Computed values

Crystal, Space group, System, Functional, Remark, Electron affinity [eV]
ZrGeTe4, Cmc2_1, "(110) facet, film thickness 11.6 Å", r2SCAN, -, 4.2
In2SeS, P63mc, "sheet, 2 layers", PBE+D3(BJ), doubtful, 4.8